Ta5As4 (space group No. 87) was studied in r2SCAN+rVV10, where its intermediate principal plasma energy normalized to the largest equals 0.68, its fraction of incident solar radiation absorbed by a flat surface equals 47 %, its T_vis (daylight, 10 nm thick film) equals 26 %, its localized surface plasmon resonance quality factor −ε1/ε2 at 633 nm equals 0.00, its R at 633 nm equals 51 % and its ΔR between polarizations at 633 nm equals 10 points.

LiTl4F5 (space group No. 2) was studied in r2SCAN+rVV10, where its theoretical energy band gap equals 2.9 eV.

HoIrSi3 (space group No. 107) was studied in r²SCAN (remark: 4f moments left out), where its total magnetic moment per atom equals 0.0 μ_B/atom.

Sr3Zn2P4 (space group C2/m) was studied in r²SCAN, where its formation energy per atom equals -1.0 eV atom⁻¹.

a (010)-oriented TiW2Ge6 surface (space group No. 21) was studied in r²SCAN, where its specific surface energy equals 1.3 J/m².

Within GGA-PBEsol, the (112) surface of ZrPdSb (space group Pnma) is found to have a specific surface energy of 1.3 J/m².

NdMgGa (space group No. 189) was studied in r²SCAN (remark: only rough, in a semimetal), where its intermediate principal plasma energy normalized to the largest equals 0.56.

Within r²SCAN, La2CF (space group R-3m) is found to have a total magnetic moment per atom of 0.0 μ_B/atom.

Within phonons alone in r2SCAN, at 300 K, YC (space group C2/m) is found to have a conduction-electron mean free path at 300 K calculated with r2SCAN plus any correction for spin-orbit interaction of 3.6 nm and a phonon-limited electrical resistivity at 300 K (r2SCAN, including any spin-orbit correction) of 60.42 μΩ·cm.

Within r²SCAN, BaAgZn (space group P63/mmc) is found to have a total magnetic moment per atom of 0.0 μ_B/atom.

Within r²SCAN, Ca2Ni2Rh (space group No. 71) is found to have a formation energy per atom of -0.2 eV atom⁻¹.

Within r²SCAN, InSiS3 (space group No. 148) is found to have a bulk modulus K of 27 GPa.

Within r2SCAN+rVV10, a (110)-oriented KTa2Se4 surface (space group No. 6) is found to have a specific surface energy of 0.4 J/m².

Within Boltzmann equation in the hybrid HSE06, DyInO3 (space group No. 185) (temperature: 300) is found to have a mean phonon thermal conductivity at 300 K from Boltzmann transport with the HSE06 hybrid functional of 10.84 W m-1 K-1, a κL along the lowest-κ direction at 300 K (HSE06, BTE) of 10.37 W m-1 K-1, a ratio of κL along the most conductive direction to that along the least conductive at 300 K (Boltzmann transport, HSE06) of 1.13, an average phonon linewidth-to-frequency ratio at 300 K from the Boltzmann transport equation with HSE06 of 2.04 % and a relative weight of the Wigner coherence term in κ_lat at 300 K (BTE with the HSE06 hybrid functional) of 5.00 %.

Within r2SCAN+rVV10, Ba2Mn2P2O (space group No. 194) is found to have a G-modulus of 36 GPa and a Young's modulus of 90 GPa.

ordered BeGe0.5Si0.5As2 (space group No. 82) was studied in DD-r2SCANH with spin-orbit coupling, where its theoretical energy band gap equals 1.2 eV.

Within r²SCAN, a (001)-oriented Ba2IrO5 surface (space group No. 62) is found to have an E_vac − E_VBM of 3.4 eV.

Within r²SCAN, a (1-11)-oriented CeHf3O8 surface (space group No. 1) is found to have a specific surface energy of 1.3 J/m².

ZrTaSi (space group Pnma) was studied in r²SCAN, where its volume equals 18 Å³ per atom.

Within r²SCAN, V4C3H (space group No. 166) is found to have a r2SCAN electron-phonon resistivity at 300 K in the lowest-resistivity direction, including any SOC correction of 18.47 μΩ·cm.

zinc-blende MnS was studied in r2SCAN+rVV10, where its bulk modulus K equals 62 GPa. As measured, MnS (Fm-3m) has a bulk modulus of 72 GPa.

a (001)-oriented KLiZnS2 surface (space group No. 119) was studied in r2SCAN+rVV10 (remark: may be polar), where its specific surface energy equals 1.2 J/m².

Within r²SCAN, YGa3N4 (space group Cm) is found to have a formation energy per atom of -0.7 eV atom⁻¹.

Within r2SCAN+D4, LaZrRh (space group No. 129) is found to have a spin polarization of the current (negative for minority spin) of 0.00 %, a root-mean-square Fermi speed ⟨v_F²⟩^(1/2) of 4.33 10⁵ m/s, a Drude plasma frequency for E ∥ a of 4.19 eV, a plasma frequency for light polarized along b of 4.19 eV, a c-axis plasma frequency of 4.76 eV and a smallest unscreened plasma frequency for any polarisation direction of 4.19 eV.